* low-density non-crystalline InGaZnO4 (mass density 4.75 g/cm³), H atom (neighbours In at 1.88 Å (which has 5 O), In at 2.05 Å (5 O); nearest O at 2.49 and 2.51 Å) at interstitial H (charge -1; as H on metal; nearest metals In at 1.9 Å, In at 2.1 Å, In at 2.8 Å, In at 2.8 Å and Zn at 2.9 Å): HSE06 on r²SCAN geometries (remark: such values missed their lab check, which had only other elements; a learned potential made the glass; the structure isn't a minimum in HSE06; usually not the lowest form at this charge) NQCC C_Q for ²H 0.037 MHz, quadrupolar asymmetry 0.78